With HSE06, we obtain for a near-interface O vacancy with both H and F added, for a-Al2O3 on a-InGaZnO4 (depth in a-Al2O3 = 5.1 Å, relative to interface 1) (remark: one site in one model; shallow levels aren't counted) a lowest-formation-energy charge state across the whole amorphous InGaZnO4 band gap of 2 e.